Calculated properties

| crystal | system | theory | remark | BE(Co 2p3/2) relative to the Fermi edge with single-line experimental calibration [eV] |
|---|---|---|---|---|
| bare Co(0001) | surface Co atom (bonded to H and 9 Co; level with the adsorbate-free surface's top heavy atom; one of 6 alike) beside the adsorbed product of the step SiH2* → SiH* + H* (earlier: SiH4 dissociates at its bond to H, then the fragment gives H to the face), coverage 1.19 per nm² | RPBE ΔSCF on r2SCAN+rVV10 geometries | its lab check passed, but had no case like this; its calibration, in a metal, may not carry over; the product may have lower forms; about the mean of a spin-split line | 778.16 |